DFT results

Ba2 I1 Na1 O6 (I4/mmm, #139), sulfur-on-oxygen substitution (S_O), 1-in-18 replacement
functional: TPSS
remark: doubtful: it includes the strain energy of another functional's geometry
substitution energy: 3.1 eV

A15 Mo3Pt, cobalt-on-platinum substitution (Co_Pt), 1-in-8 replacement
functional: r²SCAN
substitution energy: 0.8 eV

merenskyite (PdTe2), nitrogen-on-tellurium substitution (N_Te), 1-in-18 replacement
functional: LDA
remark: doubtful: it includes the strain energy of another functional's geometry
substitution energy: 3.3 eV

Al2 Ca1 O4 (P21/m, #11), zirconium-on-calcium substitution (Zr_Ca), 1-in-4 replacement
functional: HSE06
substitution energy: 3.2 eV

Ir6 Rh1 Ti1 (Fm-3m, #225), gold-on-rhodium substitution (Au_Rh), 1-in-4 replacement
functional: r2SCAN+rVV10
substitution energy: 1.8 eV

Ag2Cu (P-3m1), Cd substituting for Ag (site 1 of 3), 1 in 24
functional: PBEsol
substitution energy: -0.2 eV

Al2 As1 In3 Sb4 (C2, #5), phosphorus-on-antimony substitution (P_Sb) (site 3 of 4), 1-in-12 replacement
functional: r²SCAN
substitution energy: -0.5 eV

O5 Ta2 (Cmmm, #65), cerium-on-tantalum substitution (Ce_Ta), 1-in-12 replacement
functional: PBEsol
substitution energy: 1.9 eV

Ga10 Pd1 Sr2 (I4/mmm, #139), potassium-on-strontium substitution (K_Sr), 1-in-4 replacement
functional: BEEF-vdW
remark: doubtful: it includes the strain energy of another functional's geometry
substitution energy: 1.3 eV

Mn5Si3-type Y5Si3, aluminum-on-silicon substitution (Al_Si), 1-in-12 replacement
functional: PBEsol
substitution energy: 1.4 eV

B2 Nb3 (P4/mbm, #127), gallium-on-niobium substitution (Ga_Nb) (12-fold site), 1-in-18 replacement
functional: PBEsol
substitution energy: 0.7 eV

Cu7Ge (Fm-3m), Bi substituting for Ge, 1 in 4
functional: PET-OMat-S (machine-learned potential)
substitution energy: 1.6 eV

perovskite LaVO3 (Pnma, #62), cerium-on-vanadium substitution (Ce_V), 1-in-8 replacement
functional: PBEsol
remark: not the ground state; doubtful
substitution energy: -0.1 eV

TiRuP (P31m), As substituting for P (next to 6 Ru and 3 Ti), 1 in 9
functional: PBEsol
substitution energy: 1.3 eV

Bi2 K1 Na2 Rb3 (P3m1, #156), tin-on-bismuth substitution (Sn_Bi) (site 1 of 2), 1-in-8 replacement
functional: PBEsol
substitution energy: 1.3 eV

Cu2C3S3 (P-1), Pt substituting for S (site 2 of 3), 1 in 12
functional: r2SCAN-L
remark: doubtful: it includes the strain energy of another functional's geometry
substitution energy: 2.1 eV